The reaction OH(surface) + 1/2 F2(g) → F(surface) + 1/2 O2(g) + 1/2 H2(g) on GaN(10-10), with one OH on each top Ga and one H on each top N, after replacing 2.0 OH per nm² by F (0.99 nm² cell) was studied in r²SCAN+rVV10 (remark: not checked against measurements), where its avg. reaction energy, zero to current coverage equals -0.59 eV.

carborundum in F4̄3m (under [111] uniaxial compressive stress) was studied in RPBE, where its compressive load per unit instantaneous area at 12% axial shortening equals 70.8 GPa, its compressive load per unit instantaneous area at 14% axial shortening equals 82.3 GPa, its compressive load per unit instantaneous area at 16% axial shortening equals 92.5 GPa, its compressive load per unit instantaneous area at 18% axial shortening equals 101.7 GPa, its compressive load per unit instantaneous area at 20% axial shortening equals 109.3 GPa and its compressive load per unit instantaneous area at 22% axial shortening equals 113.9 GPa.

the loss of one H atom from adsorbed BH₃ to the Ru(0001) surface, leaving BH₂* and H*, at a boron precoverage of 23.6 atoms per nm² (slab cell with a surface area of 1.02 nm²) was studied in RPBE//rev-vdW-DF2 (remark: the surface itself rearranges; the layer rearranges into a lower form than its reference; the layer has a lower arrangement that the search missed; the saddle has no imaginary mode on a rigid slab; counts from the reactant's rearranged layer; the top may be too high, as its layer is in a higher form than the reactant's; the search may have missed a lower arrangement of the layer), where its transition-state energy relative to the adsorbed reactant equals 0.21 eV.

Within HSE06 ΔSCF on r²SCAN+rVV10 geometries, a C atom (in C8H21HfN2O; bonded to 2 H, N and C; one of 4 alike) of the adsorbed product of the step O-Hf(NEt2)3* + H2O → O-Hf(NEt2)2(OH)* + HNEt2 (earlier: Hf(NEt2)4 binds at O-H and loses NEt2 as HNEt2) on hydroxylated monoclinic HfO2(-111), with 2.3 terminal OH and 2.3 bridging OH per nm² (coverage 0.76 per nm²) (remark: not checked against measurements; the product may have lower forms) is found to have a core-level C 1s binding-energy shift (relative to C bonded to 2 H, N and C in gaseous Hf(NEt2)4, a mean over 8 such atoms) of 0.05 eV.

Within ωB97X-D3(BJ), the gas-phase protonolysis TS for Zn(C₂H₅)(OH) + H₂O → Zn(OH)₂ + C₂H₆ (on the singlet potential energy surface) is found to have a length of the forming H–C bond of 1.43 angstrom and a Mayer bond order (MBO) of the H–C bond being formed of 0.42.

a normal near-interface Si-Si bond with F introduced at the site in model 2 of the SiO₂/Si(001) stack (located in Si, interface 1 at a distance of 1.9 Å) was studied in HSE06 (remark: one site in one model; not checked against measurements), where its binding energy Eb (> 0 if bound) with respect to the F interstitial 7.2 Å deep in Si, for EF at the Si VBM equals 1.57 eV and its energy required to move the bound F to an interstitial site 7.2 Å into the Si when the Fermi level lies at mid-gap of Si equals 1.57 eV.

Au(111) + 1.1 Cl/nm² (adsorbed on the bare surface) (0.87 nm² slab cell) was studied in r²SCAN+rVV10 (remark: this method missed its lab check on level shifts), where its work function equals 5.44 eV and its Φ(modified) − Φ(unmodified) equals 0.17 eV.

An O atom (bonded to 2 In and 2 Zn; 2.67 Å from the defect) at an O vacancy with one H 2.1 Å away (charge -1; as H on metal; the missing O was bonded to 2 Ga and 1 Zn; the metals nearest to the vacant site are Ga at 1.6 Å, Zn at 1.9 Å, Ga at 1.9 Å, Ga at 2.7 Å and Zn at 3.4 Å) in amorphous In-Ga-Zn oxide (In:Ga:Zn = 2:1:1) was studied in r2SCAN (remark: not checked against measurements; a learned potential made the glass; it may ionize in a larger cell; metals trap two of the electrons, and in HSE06 such forms are almost never as stable as charge +1; without the cell's charged background, about 0.2 eV higher per unit of positive charge; with the core hole its sign may differ), where its initial-state chemical shift of the O 1s binding energy from its mean in the defect-free film equals -0.10 eV and its initial-state ΔBE(O 1s) vs. the same atom without the defect equals 0.17 eV.

Within LAK on r²SCAN geometries, a Zn atom (bonded to 4 O; 3.76 Å from the defect) at an O vacancy holding one H (charge -1; as H on metal; the missing O was bonded to 4 In; nearest metals In at 2.0 Å, In at 2.4 Å, Zn at 2.6 Å, In at 2.8 Å and In at 2.8 Å) in amorphous oxide with a metal composition of In:Ga:Zn = 10:1:1 (remark: such values missed their lab check; a learned potential made the glass; it may ionize in a larger cell; metals trap two of the electrons, and in HSE06 such forms are almost never as stable as charge +1; includes a lasting rearrangement of the glass; the sign means little, as η is near 1) is found to have a ⁶⁷Zn quadrupole coupling C_Q (eQV_zz/h) of 6.2 MHz.

Within transition-state theory with Eckart tunneling on r²SCAN-D4//ωB97X-D3(BJ), the gas-phase acac-for-silyl exchange Pt(acac)2 + SiHCl₃ → Pt(SiCl₃)(acac) + Hacac (Hacac: acetylacetone (enol), acac: acetylacetonate) (remark: not checked against measurements) is found to have a log10 k at 100 °C (high-pressure limit, k in cm³ molecule⁻¹ s⁻¹) of -27.7, a log10 k at 200 °C (high-pressure limit, k in cm³ molecule⁻¹ s⁻¹) of -25.0, a log10 k at 300 °C (high-pressure limit, k in cm³ molecule⁻¹ s⁻¹) of -23.2 and a log10 k at 400 °C (high-pressure limit, k in cm³ molecule⁻¹ s⁻¹) of -21.9.

F-43m AlAs containing 6.8×10²⁰ cm⁻³ of Ge_As defects (3.12% of As sites) (neutral dopants in a periodic supercell, undoped r2SCAN lattice parameters, without SOC) was studied in TASK on r²SCAN geometries (remark: not checked against measurements), where its free-hole-to-acceptor ratio p/NA equals 1.

Within CCSD(T)//ωB97X-D3(BJ), gaseous SbH2(NHtBu) (name: (tert-butylamido)dihydridoantimony) (remark: not checked against measurements) is found to have a vertical ionization potential of 8.59 eV.

Within r2SCAN, a Zn atom (bonded to 4 O; 2.96 Å from the defect) at interstitial H (charge -1; as H on metal; nearest metals Ga at 1.8 Å, In at 1.9 Å, Zn at 3.0 Å, In at 3.4 Å and In at 3.4 Å) in amorphous oxide with a metal composition of In:Ga:Zn = 3:1:1 (remark: not checked against measurements; a learned potential made the glass; usually not the lowest form at this charge; without the cell's charged background, about 0.2 eV higher per unit of positive charge; with the core hole its sign may differ) is found to have an initial-state chemical shift of the Zn 1s binding energy from its mean in the defect-free film of 0.24 eV and an initial-state ΔBE(Zn 1s) vs. the same atom without the defect of 0.10 eV.

an O dangling bond (backed by one Si) with F in place of the O near the interface of SiO2 on Si0.5Ge0.5(001) strained to Si (5.5 Å into the amorphous SiO2 from interface 1) was studied in HSE06 (remark: one site in one model), where its total spin moment in charge state 0 equals 0.00 μB, its nearest-neighbor distance of the F atom, to Si, charge state 0 equals 1.577 angstrom and its intrinsic atomic orbital charge, F atom, q = 0 equals -0.55 e.

An ordered monolayer of the aminosilane C8H21NSi (O-H* + R-SiMe2(NMe2) → O-SiMe2R* + HNMe2, R = butyl) on hydroxylated rutile SnO2(110), with 4.7 terminal OH and 4.7 bridging OH per nm² (3.11 molecules per nm², 2 per cell) was studied in r²SCAN+rVV10 on rev-vdW-DF2 geometries (remark: not checked against measurements; sensitive to the slab's thickness), where its reaction energy per molecule relative to the uncoated surface and gas-phase molecules (negative = favorable) equals -0.66 eV.

a bilayer of BiTeCl (Cl-Bi-Te from the bottom) on BiTeCl (Te-Bi-Cl from the bottom) sliding from AbC AcB to AbC BaC stacking (site order: bottom to top, uppercase = anion) was studied in optB86b-vdW (remark: the same calculation in r2SCAN+rVV10 missed its lab check; sensitive to the choice of valence shells), where its Frenkel–Kontorova soliton width for a shear wall equals 2.57 nm.

selenium-doped 3C-SiC (F-43m) with [Se_C] = 7.6×10²⁰ cm⁻³ (1.56% of that sublattice) (neutral dopants in a periodic supercell, undoped r2SCAN lattice parameters, without SOC) was studied in r2SCAN (remark: the same calculation in HSE06 missed its lab check), where its electron effective mass from the plasma frequency (undoped host, rigid bands, same n) equals 0.372 m_e and its unscreened free-carrier plasma energy from rigid filling of the undoped host's conduction bands to the same electron concentration equals 2.37 eV.

the reaction Mo((CH3)3CN)2Cl2* → Mo((CH3)3CN)2Cl* + Cl* on Mo(110) precovered with 2.3 (CH3)3CN per nm² (1.75 nm² cell) was studied in harmonic transition-state theory on optB88-vdW//rev-vdW-DF2 (remark: the same calculation in rev-vdW-DF2 missed its lab check on clean surfaces' barriers; it may split as it lands; the saddle has no imaginary mode on a rigid slab; may be too fast, as any rise to the separated fragments isn't counted), where its 200 °C forward rate constant, log10(k/s⁻¹) equals 11.7, its 300 °C forward rate constant, log10(k/s⁻¹) equals 11.9 and its 400 °C forward rate constant, log10(k/s⁻¹) equals 12.1.

An O atom (neighbours Ga at 1.86 Å (which has 4 O), Zn at 2.01 Å (4 O), Zn at 2.06 Å (4 O), Zn at 2.15 Å (4 O); 2.42 Å from the defect) at an O vacancy (charge +2; the missing O was bonded to 2 Ga and 1 Zn; nearest metals Zn at 1.9 Å, Ga at 2.5 Å, Ga at 2.8 Å, Ga at 2.8 Å and Ga at 3.2 Å) in amorphous Ga-Zn oxide (Ga:Zn = 2:1) (1 eV broadening, energy scale calibrated to ZnO's measured peak) was studied in r²SCAN with half a core hole (remark: such values missed their lab check; a learned potential made the glass), where its rising-edge energy at 0.25 Mb in the O K-edge absorption spectrum equals 532.51 eV, its centre of gravity of the oxygen K-edge X-ray absorption spectrum over 528–548 eV equals 538.83 eV, its X-ray absorption peak energy Ep (O K edge, 1st of 2 peaks) equals 534.4 eV and its energy of the 2nd of 2 maxima in the oxygen K-edge X-ray absorption spectrum equals 537.0 eV.

the reaction Ni(acac)2* → Ni(CH3C(O)CHC(CH2)O)(acac)* + H* on Al-terminated NiAl(100) (acac: acetylacetonate) was studied in RPBE//rev-vdW-DF2, where its transition-state energy relative to the adsorbed reactant equals 0.92 eV and its transition-state energy relative to the gas-phase reactant equals -2.85 eV.

Interstitial N next to a vacancy of Sc in Al2Sc in Fd-3m was studied in r2SCAN (remark: not checked against measurements; only metastable, as the same atoms are lower as a pair), where its formation energy relative to the most stable N site in the extreme Al-rich limit, where a native defect has zero formation energy equals 1.16 eV, its formation energy relative to the most stable N site in the extreme Sc-rich limit, where a native defect has zero formation energy equals 3.28 eV and its relative formation energy of N (most stable site = 0) at chemical potentials midway between the two limits equals 2.22 eV.

SiH₃CH₂CHCH₂* dissociation into CH₂CHCH₂* and SiH₃* on the Co/Si-terminated CoSi₂(110) surface was studied in r²SCAN+rVV10//rev-vdW-DF2 (remark: the same calculation in rev-vdW-DF2 missed its lab check; the path may rise further; it probably has a faster way to split; only an estimate, as no saddle converged), where its transition-state energy relative to the adsorbed reactant equals 0.89 eV and its transition-state energy relative to the gas-phase reactant equals -0.65 eV.

Within RPBE ΔSCF on r²SCAN+rVV10 geometries, an N atom (in NH2; bonded to 2 H, and to 2 Ni of the surface) of the adsorbed product of the step NH3 → NH2* + H* (NH3 dissociates at a bond to H) on bare (111)-oriented nickel surface (areal coverage of 1.20 per square nanometer) (remark: not checked against measurements; the product may have lower forms) is found to have a shift in N 1s core ionisation energy (binding energy plus adsorbate-free surface work function) relative to nitrogen attached to 3 H in NH₃ gas of -2.82 eV.

SiMe4 adsorbed on bare GaAs(110) (molecular adsorbate, areal density 0.74 nm⁻²) was studied in rev-vdW-DF2//r²SCAN+rVV10 (remark: the same calculation in r2SCAN+rVV10 missed its lab check), where its E_slab+ads − E_slab − E_ads,free equals -0.39 eV.

a single W adatom on 1.5% biaxially tensile-strained Cu(110) was studied in RPBE (remark: the same calculation in r2SCAN+rVV10 missed its lab check on metal adatoms; the adatom is metastable, as it's lower once it enters or rearranges the surface; functionals disagree on its spin), where its energy change on adsorbing an isolated atom on the surface (negative if bound) equals -3.536 eV.

The Bi-Pt pair (Bi(Si)–Pt(Si)) in elemental silicon (charge 0, spin 1/2, about Cs symmetry, nucleus: Si with 4 Si at 2.35 to 2.36 Å, 5.6 Å from the atom with the most spin) was studied in DD-PBE0 on HSE06 geometries (remark: the ground state is unsure; the isotropic part lacks core polarization), where its A_iso(²⁹Si) equals -26.8 MHz and its anisotropic ²⁹Si hyperfine constant b (A∥ = a + 2b) equals -3.85 MHz.

interstitial hydrogen in amorphous indium tin zinc oxide (In:Sn:Zn = 1:1:1) (charge -1, H bonded to an O whose neighbours are Sn at 2.14 Å, Zn at 2.31 Å, Zn at 2.46 Å, next O at 2.17 Å from the H) was studied in r2SCAN (remark: a learned potential made the glass; this method's wavenumbers just missed their lab check), where its O-H stretching mode frequency (harmonic) equals 3696 cm^-1, its O–H bond length equals 0.969 angstrom and its net charge on H by Bader partitioning equals 0.57 e.

Ta on Pd's site in Pd2Si in P-62m (the lowest of the inequivalent sites) was studied in RPBE on r²SCAN geometries (remark: not checked against measurements), where its heat of solution of tantalum (references: bulk Ta and bulk Pd) equals 1.10 eV.

Within HSE06, an O atom (bonded to 1 Al at 1.82 Å and 2 In at 2.09 to 2.28 Å; bonded to the added Al; 3.2 Å into the amorphous In2O3 from the interface) at Al on In's site with added H (charge +3; 4.1 Å into the amorphous In2O3 from the interface) in a stack of HfO₂ on In₂O₃ (both amorphous) (remark: one small model of the interface; includes a wider rearrangement of the stack) is found to have an IAO atomic charge of oxygen in the electronic ground state of -0.88 e.

Mg on In's site next to a vacancy of P in zinc-blende InP in F-43m (charge +1, spin 1/2, about C3v symmetry) was studied in PBEsol on HSE06 geometries (remark: this charge is never the stable one), where its integrated spin density summed over all In sites equals 0.64 electrons, its integrated spin density summed over all Mg sites equals 0.05 electrons and its integrated spin density summed over all P sites equals 0.32 electrons.

Within rev-vdW-DF2, the band of the C-H stretch of CH bonded to two C and Pt (2 modes per cell) at the reacting site after the step Pt(MeCp)Me3 → Pt(MeCp)Me2* + Me* on bare Ir(111) (1.0 nm² cell) (remark: other bonds also changed, which the equation doesn't show; the product may have lower forms) is found to have a mean bond distance of the stretching bonds of 1.092 angstrom.

inward migration of C at Si-terminated C49-TiSi₂(021) (axes a < c < b, 1.2 C atoms/nm², from its most stable site on the surface to that up to 2.37 Å deep) was studied in rev-vdW-DF2 + harmonic transition-state theory (remark: not checked against measurements; the real surface would probably be partly covered by its own adatoms), where its decimal logarithm of the rate constant k in reciprocal seconds at 200 °C equals -3.4, its decimal logarithm of the rate constant k in reciprocal seconds at 300 °C equals -0.5 and its decimal logarithm of the rate constant k in reciprocal seconds at 400 °C equals 1.5.